DFT results

ordered Mg₀.₁₂₅Cd₀.₈₇₅Se₀.₅Te₀.₅ (Cm), near configuration by HSE06 hybrid DFT => shortest Mg–Mg distance 4.236 Å
C9 Mg2 Nb16 (C2/m), middle dopant pair by r2SCAN meta-GGA => shortest Mg–Mg distance 4.355 Å